Simulation summary

Crystal; Symmetry; System; Method; Remark; Surface energy [J/m²]
Ba3BP3O12(001) surface; Ibca; -; r²SCAN; -; 0.3
MnFe2Sn3(010) surface; Cmmm; -; r²SCAN; -; 1.0
ordered PrTe0.5S0.5(01-12) surface; R3m; -; r2SCAN+rVV10; -; 1.0
Y2Mn2O7; Fd-3m; (111) surface; r²SCAN; may be polar; 1.4
Sr2TmTaO6; Imm2; (100) surface; r²SCAN; perhaps lowered by a distortion; 1.2
Sr3PtZn3(100) surface; C2/m; -; r²SCAN; -; 0.6
CsK2Ho(PO4)2(0001) surface; P-3m1; -; r²SCAN; -; 0.3
CaCu2SiSe4(001) surface; I-42m; -; r²SCAN; -; 0.3
AgCuAl2S4(312) surface; I-4; -; r2SCAN+rVV10; -; 0.8
TlNb6Te3S5(10-10) surface; P-6; -; r2SCAN+rVV10; -; 0.9
SrSc2O2(001) surface; I4/mmm; -; PBEsol; -; 0.7
Ga3Te(11-26) surface; R-3m; -; PBEsol; -; 0.4
Sm2MgSe4(311) surface; Fd-3m; -; r²SCAN; -; 0.6
Sr3MgSi8(10-11) surface; R32; -; r²SCAN; -; 0.8
ordered Cd0.8Zn0.2Te(130) surface; I-4; -; r²SCAN; -; 0.4
ScPdGa; Pnma; (101) surface; r²SCAN; -; 1.3